DFT results

At the the Bethe-Salpeter equation (on r2SCAN's bands) level, Bi3SbO7 (space group P-1) (gap: HSE06) shows a binding energy of the lowest singlet exciton by the Bethe-Salpeter equation of 0.332 eV, a height of the first bright exciton above the lowest singlet of 208 meV, a separation of the lowest singlet from the first that isn't dark of 56 meV, a total oscillator strength of the first bright exciton of 0.19 per nm³, a best-polarised oscillator strength of the first bright exciton of 0.6 per nm³ and a height of the lowest singlet exciton above the lowest triplet of 81.9 meV.
According to phonons alone in r2SCAN, at 300 K, AlB2-type ZrB2 has a mean free path of electrons at 300 K in r2SCAN, with any correction for spin-orbit coupling of 47.2 nm and a phonon-limited resistivity at 300 K in r2SCAN, with any correction for spin-orbit coupling of 5.16 μΩ cm.
According to HSE06+D3, LaOSe (space group Cmce) has a net magnetic moment of 0.00 μB/atom.
At the r2SCAN level, a (110)-oriented surface of Al3FeSc4 (space group P4/mmm) shows a surface energy of 1.47 J/m2.
When MgSr3Si2O8 (P21/c) is measured, the formation enthalpy is -1058.9 kcal/mol, or -3.28 eV/atom (298 K). At the r2SCAN level, MgSr3Si2O8 (space group C2/c) shows a formation energy of -3.26 eV/atom.
According to Boltzmann equation in the hybrid HSE06, CaTiV(PO4)3 (space group R3c) has a share of the lattice thermal conductivity that is tunnelling between modes at 300 K by the Boltzmann equation in HSE06 of 29.18 % and a mean width of the phonons, as a share of their frequency, at 300 K by the Boltzmann equation in HSE06 of 2.96 %.
At the r2SCAN level, a (110)-oriented surface of CoHf2 (space group I4/mcm) shows a work function of 3.67 eV.
At the r2SCAN level, SnAlV6 (space group Pm-3) shows a formation energy of -0.15 eV/atom.